Computed values

## monoclinic CoNb2(P2O7)3 in P21/c
r2SCAN+U results
remark: the magnetic order is undecided
magnetization M: 0.10 μB per atom